La$_{4}$Ni$_{3}$PtO$_{10}$ (space group No. 2), ε$_{biax}$ = -2% in the (001) plane by HSE06 -> volume 12.9 Å³/atom
AgCuPS$_{4}$ (space group No. 82) by r²SCAN (remark: doubtful: it includes the strain energy of another functional's geometry) -> formation energy -0.27 eV/atom
Cu2HgSiS2Se2 (space group Fmm2) by HSE06 -> mean electron effective mass 0.17 m_e
LaIr2SnSi (space group I4mm), on the lattice of LaIr2GeSi by PBEsol -> density of states within about 0.2 eV of the Fermi level 0.391 states/eV per atom
BaCaRuInO$_{6}$ (space group No. 216) by SCAN (remark: not the ground state) -> mean electron effective mass 1.62 m_e
Zr$_{3}$Pb$_{3}$C$_{4}$Ge$_{2}$ (space group No. 25) by PBEsol -> density 7.339 g/cm³, mean distance to the nearest neighbour 2.330 Å, lattice constant a 3.645 Å, lattice constant b 3.655 Å, lattice constant c 18.49 Å, mean distance from the Zr site to its first shell of neighbours 2.372 Å
Sr$_{3}$NbFe$_{2}$S$_{9}$ (space group No. 164) by PBEsol -> calculated band gap 0.00 eV
NbFe$_{2}$Si (space group No. 225) by PBEsol -> bulk modulus 256 GPa
PbAs (space group No. 12), -4.5% [001] uniaxial strain by r2SCAN+rVV10 -> volume 29.4 Å³/atom
SbGaF$_{6}$ (space group No. 148) by PBEsol -> static dielectric constant 11.5
Ba$_{2}$IrCuAl$_{4}$ (space group No. 38), ε$_{biax}$ = +2.4% in the (100) plane by PBEsol -> volume 23.8 Å³/atom
Y$_{3}$RhAgPdGa$_{3}$ (space group No. 174), uniaxial ε_[11$\bar{2}$0] = +1.5%, ε$_{⊥}$ = 0 by WC -> density of states within about 0.2 eV of the Fermi level 0.807 states/eV per atom
BaLaNiBiO$_{6}$ (space group No. 8) by M08-SO (remark: doubtful) -> calculated smallest direct gap 2.764 eV
LuNi$_{2}$Al$_{5}$ (space group No. 71) by MACE-MPA-0 (machine-learned potential) -> lowest optical phonon at the zone centre (negative if imaginary) 59.40 cm⁻¹
NbCu$_{3}$ (space group No. 225) by HSE06 -> calculated band gap 0.00 eV
InGa$_{5}$AsBi$_{5}$ (space group No. 156) by r²SCAN -> density of states within about 0.4 eV of the Fermi level 0.073 states/eV per atom
Rb$_{2}$TeCl$_{4}$I$_{2}$ (space group No. 87) by r²SCAN -> elastic constant C13 7.43 GPa, elastic constant C33 16.91 GPa, elastic constant C44 5.31 GPa, Poisson's ratio (Hill average) 0.289, longitudinal speed of sound in a polycrystal 2.113 km/s, transverse speed of sound in a polycrystal 1.152 km/s
Zr$_{2}$CrMnCo$_{2}$ (space group No. 63), ε$_{biax}$ = +1.5% in the (100) plane by PBEsol (remark: doubtful) -> lattice constant a 4.956 Å, lattice constant b 8.611 Å, lattice constant c 7.901 Å, density 8.023 g/cm³, mean distance to the nearest neighbour 2.560 Å, shortest distance from Cr to its first shell of neighbours 2.414 Å
tetragonal BaFe$_{2}$As$_{2}$ by PBE -> largest spin moment on one atom 1.450 μB; vs expt.: ordered moment 0.87 μB (for Fe)
Ti$_{6}$C$_{3}$N$_{2}$ (space group No. 12) by HSE06 -> density of states within about 0.4 eV of the Fermi level 0.272 states/eV per atom
SnS$_{2}$ (space group No. 166), ε$_{biax}$ = +0.5% in the (10$\bar{1}$0) plane by PET-MAD-S 1.6+D3(BJ) (machine-learned potential) -> volume 23.1 Å³/atom
Sr$_{2}$ZnH$_{6}$ (space group No. 164) by PBEsol -> calculated smallest direct gap 1.395 eV
KBa$_{2}$BiO$_{5}$ (space group No. 71) by MACE-MPA-0 (machine-learned potential) -> lowest optical phonon at the zone centre (negative if imaginary) -71.10 cm⁻¹
HfTi$_{2}$Ga$_{4}$ (space group No. 71) by SG4 -> calculated band gap 0.00 eV